First-principles data

Al at the Σ3 (112)[1-10] symmetric tilt grain boundary in bcc Mo (one solute atom per 0.73 nm²) was studied in RPBE (remark: the same calculation in r2SCAN missed its lab check), where its impurity segregation energy from substitutional solution in bulk molybdenum, energetically most favourable site (negative if bound) equals -0.02 eV.